Calculations on the loss of one Cl atom from adsorbed MoCl3 to the Mo(111) surface, leaving MoCl2* and Cl* with rev-vdW-DF2 (remark: this method missed its lab check) yield an activation barrier from the adsorbed reactant of 0.25 eV.